Simulation summary

crystal, space group, theory, result
K2PaV2O7, "C2/m, monoclinic", r²SCAN+U, computed lowest direct bandgap 0.42 eV; computed band gap including spin-orbit coupling 0.26 eV
RbAgNpS3, "Cmcm, orthorhombic", r²SCAN+rVV10 shifted to the HSE06 gap, n(0) 2.40; high-frequency dielectric constant 5.77; 589 nm refractive index 2.82; zero-frequency electronic birefringence Δn(0) 0.321; birefringence at a wavelength of 589 nm 0.730; direct optical absorption onset E_onset at 1 μm⁻¹ 2.07 eV